Crystal  Case  Functional  Remark  Adsorbed-product state energy with respect to the isolated reactants [eV]
clean ruthenium (0001) surface  reaction Ru(EtCp)2 → C14H17Ru* + H* (by C-H scission; Ru(EtCp)2 = bis(ethylcyclopentadienyl)ruthenium) at a full inhibitor layer of 2,2,6,6-tetramethyl-3,5-heptanedione (enol) (bound by Hthd → C11H19O2* + ½ H2; 1.9 per nm²), 1.57 nm² of surface per supercell  rev-vdW-DF2//r²SCAN+rVV10  not checked against measurements  1.26